DFT results

| compound | symmetry | functional | result |
|---|---|---|---|
| AuLaSrO3 | Cmcm, No. 63 | r2SCAN | average atomic basin volume of strontium from Bader analysis 19.0 Å^3; average atomic basin volume of lanthanum from Bader analysis 18.7 Å^3; average atomic basin volume of gold from Bader analysis 27.2 Å^3; average atomic basin volume of oxygen from Bader analysis 16.5 Å^3 |
| V2Nb2SrO11 | Cm, No. 8 | r2SCAN | electric field gradient Vzz at Sr -5.97 ×10²¹ V/m²; quadrupole asymmetry parameter for strontium 0.76; modulus of the strontium nuclear quadrupole coupling e²Qq/h 44.0 MHz; highest Sr NQR frequency 6.98 MHz |